Y₃Rh₂AuZn₃ (space group P6̄2m) was studied in r²SCAN, where its lightness (L*) equals 78, its CIELAB a* equals 3, its CIELAB yellow-blue coordinate b* equals -1 and its chroma C* equals 3. Sr₃Pt₇B₂ (space group R3̄m) was studied in r²SCAN, where its lightness (L*) equals 79, its CIELAB a* equals 2, its CIELAB yellow-blue coordinate b* equals 7 and its chroma C* equals 7. Within r²SCAN, Y₃Cu₄In₇ (space group C2/m) is found to have a lightness (L*) of 79, a CIELAB a* of 3, a CIELAB yellow-blue coordinate b* of 3 and a chroma C* of 4. Within r²SCAN, YCuSi₂ (space group P2₁/m) is found to have a lightness (L*) of 80, a CIELAB a* of 0.00, a CIELAB yellow-blue coordinate b* of 4 and a chroma C* of 4. ScZrRuZn (space group F4̄3m) was studied in r²SCAN, where its lightness (L*) equals 76, its CIELAB a* equals -5, its CIELAB yellow-blue coordinate b* equals 4 and its chroma C* equals 6. Ni₄PdAl₅ (space group P4/mmm) was studied in r²SCAN, where its lightness (L*) equals 64, its CIELAB a* equals 4, its CIELAB yellow-blue coordinate b* equals -14 and its chroma C* equals 15. CaMg₂Zn (space group Cmcm) was studied in r²SCAN, where its lightness (L*) equals 90, its CIELAB a* equals -2, its CIELAB yellow-blue coordinate b* equals -2 and its chroma C* equals 3. SrPdZrS₃ (space group P2₁/m) was studied in r²SCAN, where its lightness (L*) equals 61, its CIELAB a* equals -2, its CIELAB yellow-blue coordinate b* equals -2 and its chroma C* equals 3. Y₂Co₃Si (space group P6₃/mmc) was studied in r²SCAN, where its lightness (L*) equals 80, its CIELAB a* equals 1, its CIELAB yellow-blue coordinate b* equals 3 and its chroma C* equals 4. Mg₄NiPt₃ (space group I4/mmm) was studied in r²SCAN, where its lightness (L*) equals 85, its CIELAB a* equals 0.00, its CIELAB yellow-blue coordinate b* equals 4 and its chroma C* equals 4. Ti3P-type Nb3Si (space group P42/n) was studied in r²SCAN, where its lightness (L*) equals 80, its CIELAB a* equals 1, its CIELAB yellow-blue coordinate b* equals 2 and its chroma C* equals 2. Within r²SCAN, CaLaRh₂N₂ (space group P4̄m2) is found to have a lightness (L*) of 77, a CIELAB a* of -2, a CIELAB yellow-blue coordinate b* of 1 and a chroma C* of 3. hexagonal MnPtGa was studied in r²SCAN, where its lightness (L*) equals 77, its CIELAB a* equals -3, its CIELAB yellow-blue coordinate b* equals 6 and its chroma C* equals 6. MgNi₄Si₂ (space group I4/mcm) was studied in r²SCAN, where its lightness (L*) equals 76, its CIELAB a* equals 3, its CIELAB yellow-blue coordinate b* equals 12 and its chroma C* equals 12. LaAl2C2 (space group P-3m1) was studied in r²SCAN, where its lightness (L*) equals 61, its CIELAB a* equals -3, its CIELAB yellow-blue coordinate b* equals -3 and its chroma C* equals 4. Hg₂GeSe (space group Pmn2₁) was studied in r2SCAN+rVV10, where its lightness (L*) equals 78, its CIELAB a* equals -3, its CIELAB yellow-blue coordinate b* equals 2 and its chroma C* equals 4. Within r²SCAN, Zr₄Ga₃Ge (space group Pmm2) is found to have a lightness (L*) of 74, a CIELAB a* of 0.00, a CIELAB yellow-blue coordinate b* of 3 and a chroma C* of 3. Sc₃Pt₃Al₈ (space group C2/m) was studied in r²SCAN, where its lightness (L*) equals 77, its CIELAB a* equals 2, its CIELAB yellow-blue coordinate b* equals 2 and its chroma C* equals 3. Within r²SCAN, TlCuPaS₄ (space group P2₁/m) is found to have a lightness (L*) of 69, a CIELAB a* of -3, a CIELAB yellow-blue coordinate b* of 13 and a chroma C* of 13. Within r²SCAN, SrCa₃Pt₂ (space group Pmc2₁) is found to have a lightness (L*) of 81, a CIELAB a* of -6, a CIELAB yellow-blue coordinate b* of 26 and a chroma C* of 26. Within r²SCAN, NiAu₂Zn (space group P4mm) is found to have a lightness (L*) of 81, a CIELAB a* of 0.00, a CIELAB yellow-blue coordinate b* of 5 and a chroma C* of 5. Within r²SCAN, YMg₄Ag (space group Pmma) is found to have a lightness (L*) of 88, a CIELAB a* of 0.00, a CIELAB yellow-blue coordinate b* of 3 and a chroma C* of 3. Within r²SCAN, YPtGa₄ (space group Cmcm) is found to have a lightness (L*) of 83, a CIELAB a* of -1, a CIELAB yellow-blue coordinate b* of 2 and a chroma C* of 2. Within r²SCAN, Ba₂Ag₃Ga₅ (space group P4̄m2) is found to have a lightness (L*) of 81, a CIELAB a* of 1, a CIELAB yellow-blue coordinate b* of 2 and a chroma C* of 2.